Ge2MgO6Zn (R3) | GGA-PBEsol | bulk modulus 177 GPa
yttrium monophosphide (YP) (Fm-3m) | GGA-PBEsol | bulk modulus 92 GPa